beta-TiCl3 in P63/mcm, on the lattice of ZrCl3
functional: DFT (PBE)
remark: doubtful
density of states within about 0.2 eV of the Fermi level: 0.784 states/eV per atom
spin polarisation near the Fermi level: 80.23 %

SrMn2As2 in P-3m1, -0.8% (0001) biaxial strain
functional: BLYP
calculated band gap: 0.00 eV

CSi5 in I-4m2, under +1.5% shear between [100] and [001]
functional: MEAM (force field)
energy relative to the unstrained cell: 0.965 meV/atom
shear stress: 1.230 GPa

Zr5TiN6 in C2/m, +1.5% uniaxial deformation along [001]
functional: r2SCAN+rVV10
calculated band gap: 0.00 eV

inverse spinel MgGa2O4 in Imma, -2.4% uniaxial strain along [010]
functional: r2SCAN meta-GGA
longest distance from Ga to its first shell of neighbours: 1.998 Å
mean transverse strain: 0.645 %

CoFeNi6 in Fm-3m
functional: DFT (PBEsol)
net magnetic moment: 1.01 μB/atom

B1 cadmium telluride, -2.25% uniaxial deformation along [110]
functional: revTPSS
density of states within about 0.2 eV of the Fermi level: 0.382 states/eV per atom
mean Fermi velocity: 5.367 10⁵ m/s

GeSi2N4 in Pm
functional: GFN1-xTB (tight binding)
calculated smallest direct gap: 3.960 eV

Ag3Cu3Sn2 in P-6m2, -1.2% uniaxial deformation along [1-100]
functional: r2SCAN meta-GGA
volume: 16.5 Å³/atom

InGa2AlO6 in R3, -3% uniaxial deformation along [1-100]
functional: DFT (PBEsol)
energy relative to the unstrained cell: 8.030 meV/atom
uniaxial stress, positive in tension: -8.293 GPa

IrCuAl2 in P4/mmm
functional: PET-OMat-S (machine-learned potential)
volume: 13.5 Å³/atom

PbMgSe2 in Cm
functional: DFT-LDA
volume: 24.7 Å³/atom

VFe3P4O16 in Pm
functional: r2SCAN meta-GGA
net magnetic moment: 0.12 μB/atom

Ga2In2SeTe5, sheet
functional: GLLB-SC
calculated smallest direct gap: 0.872 eV

InBN2 in Cm, +1% uniaxial deformation along [010]
functional: DFT-LDA
energy relative to the unstrained cell: 1.678 meV/atom
uniaxial stress, positive in tension: 4.910 GPa

Ru3Pt in P-6m2, -1% (0001) biaxial strain
functional: DFT (PBEsol)
lattice constant a: 2.680 Å
lattice constant c: 17.45 Å
density: 15.25 g/cm³
mean distance to the nearest neighbour: 2.626 Å
shortest distance from Pt to its first shell of neighbours: 2.680 Å
longest distance from Pt to its first shell of neighbours: 2.759 Å

Cd2STe in P3m1
functional: DFT (PBEsol)
remark: doubtful: the gap is so narrow that the bands may be crossed or inverted
calculated band gap: 0.02 eV

cadmium indium sulfide in Fd-3m
functional: DFT (PBEsol)
density: 4.882 g/cm³
mean distance to the nearest neighbour: 2.553 Å
lattice constant a: 10.86 Å
mean distance from the In site to its 6 nearest neighbours: 2.616 Å
experiment: density = 4.85 g/cm³ (cadmoindite, given as specific gravity), a = 10.797 Å (spinel)

W6Mo in Fmmm
functional: DFT (PBE)
density of states within about 0.2 eV of the Fermi level: 0.461 states/eV per atom

KCr3O8 in C2/m, -1% uniaxial deformation along [001]
functional: DFT (PBEsol)
largest spin moment on one atom: 2.395 μB
energy relative to the unstrained cell: 0.299 meV/atom
uniaxial stress, positive in tension: -0.366 GPa

Sc2ZrNbAg4 in Pmm2
functional: DFT-LDA
density of states within about 0.2 eV of the Fermi level: 0.977 states/eV per atom

Ti2SSe3, two-dimensional crystal
functional: DFT (PBEsol)
density of states within about 0.2 eV of the Fermi level: 0.214 states/eV per atom

tetragonal barium titanate in P4mm
functional: PW91
lowest optical phonon at the zone centre (negative if imaginary): -135.0 cm⁻¹

titanium orthosilicate in P2
functional: B3LYP
calculated smallest direct gap: 6.014 eV

BaPbZrHfO6 in Pmm2, at the lattice parameters of BaPbZrTiO6
functional: DFT (PBE)
hole mass (harmonic mean over directions): 0.560 m_e

ZrSnS4, two-dimensional crystal, +2% in-plane uniaxial strain perpendicular to the shortest lattice vector
functional: DFT-LDA
ionization energy: 6.62 eV

gallium niobate in Cmmm, +1% (001) biaxial strain
functional: DFT (PBE)
lowest optical phonon at the zone centre (negative if imaginary): -56.27 cm⁻¹
mean electronic relative permittivity: 5.662

CaTi2S4 in I41/amd
functional: DFT (PBEsol)
density of states within about 0.4 eV of the Fermi level: 0.623 states/eV per atom
spin polarisation near the Fermi level: 49.25 %
largest spin moment on one atom: 0.564 μB
energy relative to the P2/m structure: 126.4 meV/atom

NiCuAl2 in P2/m, -1% (001) biaxial strain
functional: DFT (PBEsol)
calculated band gap: 0.00 eV

CuIn3As2Se2 in P-4m2, -1.5% uniaxial deformation along [110]
functional: PET-MAD-S 1.6 (machine-learned potential)
volume: 26.3 Å³/atom

MgZnO2 in P3m1
functional: DFT (PBE)
formation energy: -2.02 eV/atom

LaYAl2O6 in R32, (0001) in-plane biaxial strain of +2.4%, no out-of-plane cell relaxation
functional: HSE06@PBE
calculated band gap: 6.74 eV